Computed values

At the DFT-PBEsol level, a selenium dopant on a sulfur site (Se_S) in UPd2S4 in C2/c (on 1 of 16 sublattice sites) shows an a of 9.455 Å, a unit cell dimension b of 11.83 Å, a unit cell dimension c of 6.719 Å, an average bond length at the dopant site (2 nearest neighbors) of 2.436 Å and a relative change in mean atomic volume of 0.116 %.
At the DFT (r2SCAN) level, VIn31 in I4/mmm (remark: doubtful: the k-mesh, or the interpolation on it, may be too coarse) shows an a of 12.80 Å and a unit cell dimension c of 10.04 Å.
At the DFT (r2SCAN) level, CsPbTlBr$_{6}$ in P312 shows an a of 7.583 Å, a unit cell dimension c of 7.919 Å, a ρ of 4.312 g/cm^3, a mean distance to the closest neighbouring atom of 2.905 Å and a smallest interatomic separation of 2.780 Å.
At the DFT (r2SCAN) level, Al substituting for Ge (site 2 of 2) in Ge2Si5C5Sn2 in R3m (1 in 6) shows an a of 3.407 Å, a unit cell dimension c of 61.24 Å, an average bond length at the dopant site (4 nearest neighbors) of 2.320 Å and a relative change in mean atomic volume of -0.035 %.
At the r²SCAN+D3(BJ) level, TiMoSe$_{4}$ in Cm shows an a of 12.77 Å, a unit cell dimension b of 3.364 Å, a unit cell dimension c of 5.912 Å, a ρ of 6.093 g/cm^3, a mean distance to the closest neighbouring atom of 2.528 Å and a lattice angle β of the conventional cell of 99.39 degrees.
At the DFT (r2SCAN) level, Mg$_{2}$ZnWO$_{6}$ in R3 shows an a of 5.162 Å and a unit cell dimension c of 13.83 Å.
According to DFT-PBEsol, a (110) film of CrMnAl2 (about 10 Å thick) has an a of 4.098 Å, a unit cell dimension b of 5.893 Å, a mean distance to the closest neighbouring atom of 2.387 Å and a separation of the outermost nuclei along the surface normal of 8.704 Å.
According to DFT (r2SCAN), substitutional Ge on the Al site (Ge$_{Al}$) in Zr$_{6}$RhAl$_{2}$ in P$\bar{6}$2m (1 out of 6) has an a of 7.974 Å, a unit cell dimension c of 3.370 Å, an average bond length at the dopant site (11 nearest neighbors) of 3.033 Å and a relative change in mean atomic volume of -0.386 %.
According to DFT (r2SCAN), substitutional Y on the Nb site (Y$_{Nb}$) in AlB2-type niobium diboride in P6/mmm (doped with 12.5% yttrium) has an a of 3.118 Å, a unit cell dimension c of 3.387 Å, an average bond length at the dopant site (12 nearest neighbors) of 2.511 Å and a relative change in mean atomic volume of 2.956 %.
According to DFT (r2SCAN), SrPt2In2 in C2/m has an a of 10.57 Å, a unit cell dimension b of 4.468 Å, a unit cell dimension c of 5.307 Å, a ρ of 9.825 g/cm^3, a mean distance to the closest neighbouring atom of 2.802 Å and a lattice angle β of the conventional cell of 107.4 degrees.
At the DFT (r2SCAN) level, substitutional Sb on the Ge site (Sb$_{Ge}$) in Zr$_{4}$RhGe in I422 (1 out of 4) shows an a of 6.642 Å, a unit cell dimension c of 5.489 Å, an average bond length at the dopant site (10 nearest neighbors) of 2.899 Å and a relative change in mean atomic volume of 1.831 %.
According to DFT-PBEsol, Co3PdNi6 in P21/m has an a of 7.861 Å, a unit cell dimension b of 3.498 Å and a unit cell dimension c of 7.903 Å.